DFT results

B3LYP-D4/C-PCM predicts that the intermediate in the aqueous cleavage of the Si-C bond of Si(CH2SiH3)2(OH)-CH2SiH3 (a cluster model of SiC or SiCO) by HF2⁻ (3 further explicit waters, etchant at 1 mol/L, associative path; at this point: adduct) has a Si–C distance to the leaving group of 1.888 angstrom, a Si–F bond distance (new bond) of 1.907 angstrom and a new bond–leaving group bond angle of 88 °.
ωB97X-D3(BJ) gives gaseous SiPh (name: phenylsilicon) a distance between the central Si atom and a coordinating C atom of 1.873 angstrom.
ωB97X-D3(BJ) gives gaseous SiMe3Cl (name: chlorotrimethylsilane) a distance between the central Si atom and a coordinating C atom of 1.861 angstrom, a Si–Cl separation of 2.079 angstrom, a bond angle ∠(C–Si–C) of 112 ° and a θ(C–Si–Cl) of 107 °.
ωB97X-D3(BJ) predicts that gaseous SiEt⁻ (triplet, anion of: ethylsilicon) has a distance between the central Si atom and a coordinating C atom of 1.970 angstrom.